Calculated properties

formula & case & theory & remark & ΔE$_{rxn}$ for the ligand-uptake step [eV] \\
\hline
α-AlF$_3$(11$\bar{2}$0) & reaction Al(NH3)* + NH3(g) → Al(NH3)2* at a top Al atom (originally bonded to 5 F), 1.39 nm^2 surface supercell & r2SCAN+rVV10 & not checked against measurements; a state may be metastable & -1.45 \\